wurtzite-type AlN with strontium substituted on 25% and zirconium on 25% of the cation sites, stress-free, one quasi-random Al24Sr12Zr12N48 cell, lowest unconstrained path found for polarization reversal in 48 formula units by r²SCAN+rVV10 => volume per cation at the transition state 27.59 Å³, saddle-point c/a ratio 1.519, calculated bandgap (at the transition state) 1.91 eV
the reaction Al(acac)(CH3)2* → Al(CH3)2* + acac* on Al-terminated Ni2Al3(10-11), acac: acetylacetonate by harmonic transition-state theory on r²SCAN+rVV10//rev-vdW-DF2 (remark: the same calculation in rev-vdW-DF2 missed its lab check on barriers; DFT didn't follow the whole path) => decadic logarithm of the forward rate coefficient in s⁻¹ at 200 °C 0.1, decadic logarithm of the forward rate coefficient in s⁻¹ at 300 °C 2.6, decadic logarithm of the forward rate coefficient in s⁻¹ at 400 °C 4.4, log10(k_rev/s⁻¹) at 300 °C, per site at unit coverages 6.6, log10 of the probability of reaction per surface impingement from the gas at 300 °C 0.0
substitutionally Si-doped Zn₂SnO₄ (P₄₁₂₂) (6.25% of Zn sites, 1.5×10²¹ cm⁻³), periodic array of neutral dopants, site beside 4 O, at the undoped r2SCAN lattice, site symmetry 2, no spin-orbit coupling by r²SCAN (remark: the same calculation in HSE06 missed its lab check; another form is close in energy, and other methods may prefer it) => BM shift (undoped host, RBA, same electron density n) 1.912 eV, Drude effective mass of the dopant-free host with as many conduction electrons, modelled with rigid bands 0.591 m_e, unscreened plasmon energy of the undoped host at matched electron density in the rigid-band approximation (RBA) 2.68 eV
O vacancy filled by one H in amorphous In-Al-Zn oxide, In:Al:Zn atomic ratio 3:1:2, mean over sites by HSE06 (relaxed in HSE06) + transition-state theory with r²SCAN prefactors (remark: a learned potential made the glass; not checked against measurements; in r2SCAN it would probably ionise first at some sites) => log10(k/s⁻¹) for the lowest-barrier M–H → hydroxyl conversion at 100 °C, q = +1 0.8, log10(k/s⁻¹) for the lowest-barrier M–H → hydroxyl conversion at 250 °C, q = +1 4.2, log10(k/s⁻¹) for the lowest-barrier M–H → hydroxyl conversion at 400 °C, q = +1 6.2
reaction MoOCl₃* + B* → MoOCl₂* + BCl* on Mo(110) precovered with 23.2 B per nm², 1.12 nm² cell by harmonic transition-state theory on r²SCAN+rVV10//rev-vdW-DF2 (remark: the same calculation in rev-vdW-DF2 missed its lab check on clean surfaces' barriers; may be too fast, as any rise to the separated fragments isn't counted) => log10 of the forward rate constant in s⁻¹ at 200 °C, per site at unit coverages 1.4, log10 of the forward rate constant in s⁻¹ at 300 °C, per site at unit coverages 3.5, log10 of the forward rate constant in s⁻¹ at 400 °C, per site at unit coverages 5.0
Ge–O scission by OH⁻(aq) in the Ge(OH)₃-OSiH₃ cluster representing the oxide of SiGe, no further explicit waters, etchant at 1 mol/L, associative path by ωB97M-V/C-PCM//B3LYP-D4 (remark: this method missed its lab check; with so few waters the separated reactants lie too high, so the etchant seems too reactive) => Gibbs free energy of the reactant complex relative to the separated reactants at 25 °C -75.1 kJ/mol, Gibbs free energy of the first transition state (Ge-O bond formation and H transfer) relative to the separated reactants at 25 °C -42.3 kJ/mol, G(adduct intermediate) − G(separated reactants) at 25 °C -107.6 kJ/mol, free energy of the second transition state (Ge–O bond breaking) relative to the isolated reactants at 25 °C -72.5 kJ/mol, ΔG(separated reactants → product complex) at 25 °C -78.8 kJ/mol
amorphous ternary oxide containing indium and gallium in a mole ratio of 1 to 2, O atom (neighbours Ga at 1.81 Å (which has 4 O), In at 2.10 Å (6 O), In at 2.11 Å (6 O); 3.83 Å from the defect) at an O vacancy (charge +2; the missing O was bonded to 1 In and 2 Ga; nearest metals Ga at 1.8 Å, Ga at 2.2 Å, In at 2.7 Å, Ga at 3.5 Å and Ga at 3.5 Å) by r²SCAN with a full core hole (remark: such values missed their lab check; a learned potential made the glass; includes a lasting rearrangement of the glass) => O K-edge XAS onset shift vs. the same atom in the defect-free structure -0.35 eV, O K-edge absorption centroid shift relative to the same atom without the defect -0.26 eV
4H-SiC (space group P6₃mc), vanadium-for-Si substitution paired with a Si-site vacancy, on the hexagonal site of Si and the quasi-cubic site of Si, net spin 2 μB at charge -1 and 1 μB at charge -2 by HISS (remark: the spin is unsure; a lower electronic state was found; such values missed their lab check) => classical (Franck-Condon) emission energy for radiative electron capture at charge -1 0.54 eV, Franck-Condon photoionization energy for electron release from charge -2 1.46 eV, vertical transition energy for radiative hole capture, initial charge state -2 2.23 eV, vertical photoionization energy for hole emission from charge state -1 3.14 eV
Al on Hf's site near the interface of monoclinic HfO2(001) on amorphous SiO2, 0.6 Å into the monoclinic HfO2 from interface 2, at a site bonded to 7 O by TASK (remark: one site in one model; the same calculation in HSE06 missed its lab check) => height of the 0/-1 charge-state transition level above the valence band maximum of monoclinic HfO₂ 0.27 eV
bare monoclinic ZrO2(001), ordered monolayer of the carboxylic acid C13H26O2 (R-COOH → RCOO* + H*, R = dodecyl, H* on a surface anion), 3.73 molecules per nm², 1 per cell by rev-vdW-DF2 (remark: not checked against measurements; the surface may rebuild to a lower form; includes a rearrangement of the surface) => grafting energy per molecule from the vapour onto the ungrafted surface (favourable when negative) -3.14 eV, monolayer formation energy per unit area from the uncoated surface and the gas (negative if favourable) -11.7 eV/nm²
first transition state in the aqueous cleavage of the Si-O bond of Si(CH3)(OH)2-OSiH3 (a cluster model of a low-k organosilicate) by F⁻, no further explicit waters, etchant at 1 mol/L, associative path; at this point: Si-F forms by B3LYP-D4/C-PCM => Si–O distance to the leaving group 1.681 Å, absolute value of the imaginary frequency 165 cm⁻¹, Si···F distance for the bond being formed 2.314 Å, angle θ between the incipient bond and the bond to the leaving group (LG) 173 deg
initially clean Al(111) surface with Cl at a coverage of 14.5 × 10¹⁴ cm⁻², recoil ejection of Al2Cl6 from the surface, kick along the outward normal to the group Al2Cl6 as a whole, which has 1 Al-Cl bond to the surface and whose Al lies 1.21 Å below the highest atom, 0.83 nm² cell at 0 K by r²SCAN molecular dynamics (remark: not checked against measurements; the fragment may still share charge with the slab where its flight was stopped) => est. post-escape outward K.E. of Al₂Cl₇ (recoil energy 4.544 eV) 0.01 eV
protolytic elimination of CH₄ from Al(CH₃)₃ + CH₃CH₂OH to form Al(CH₃CH₂O)(CH₃)₂ in the gas phase by transition-state theory with Eckart tunneling on r²SCAN-D4//ωB97X-D3(BJ) (remark: the same calculation in ωB97M-V missed its lab check on rates; overstated, as the saddle lies below the reactants) => log10 k at 100 °C (high-pressure limit, k in cm³ molecule⁻¹ s⁻¹) -9.8, log10 k at 200 °C (high-pressure limit, k in cm³ molecule⁻¹ s⁻¹) -10.6, log10 k at 300 °C (high-pressure limit, k in cm³ molecule⁻¹ s⁻¹) -11.2, log10 k at 400 °C (high-pressure limit, k in cm³ molecule⁻¹ s⁻¹) -11.7
amorphous phase of In-Ga-Zn-O with 2:3:1 cation stoichiometry, O atom (bonded to 2 In and 1 Ga; 2.67 Å from the defect) at an O vacancy holding two H (charge 0; as two H on metals; the missing O was bonded to 1 In and 2 Ga; nearest metals In at 1.9 Å, Ga at 2.0 Å, Ga at 2.5 Å, Ga at 3.2 Å and Ga at 3.6 Å) by r²SCAN (remark: such values missed their lab check; a learned potential made the glass; includes a lasting rearrangement of the glass) => C_Q (e²qQ/h) of ¹⁷O 4.50 MHz, quadrupolar asymmetry parameter η_Q 0.78
wurtzite-type GaN with calcium substituted on 8.33% and silicon on 8.33% of the cation sites, (0001) film at 0% biaxial strain, one quasi-random Ga40Ca4Si4N48 cell by r²SCAN+rVV10 => ρ 5.587 g/cc, effective polar phonon frequency perpendicular to c 534 cm⁻¹, effective polar phonon frequency along the c axis 517 cm⁻¹
protolytic elimination of HCl from SnCl₄ + CH₃CH₂OH to form Sn(CH₃CH₂O)Cl₃ in the gas phase by r²SCAN-D4//ωB97X-D3(BJ) => ΔH_rxn at 298 K 44.5 kJ/mol